DFT results

| compound | system | functional | remark | saddle-point energy relative to the isolated reactants [eV] | energy barrier with respect to the adsorbed state [eV] | ΔETS, inhibited minus uninhibited surface, each at its best site [eV] |
|---|---|---|---|---|---|---|
| amorphous HfO2 with 6.7 OH/nm² | reaction HfCl4 → HfCl3* + Cl* at a full inhibitor layer of 1,2,4-triazole (bound by triazole + OH* → C2H2N3* + H2O; 4.2 per nm²), less one molecule per cell,, lateral cell area: 1.19 nm² | rev-vdW-DF2//r²SCAN+rVV10 | not checked against measurements; an unconfirmed saddle; one patch of a glass that a learned potential made | -0.17 | 1.07 | 1.59 |